| Formula | Space group | Case | Theory | Theoretical lowest direct bandgap [eV] |
|---|---|---|---|---|
| K5LiSe3 | P-62m | - | PBEsol | 1.435 |
| pre-perovskite PbTiO3 | I4/m | (110) plane strained biaxially by -2.25%, remaining dimensions unchanged | PBE0 | 4.453 |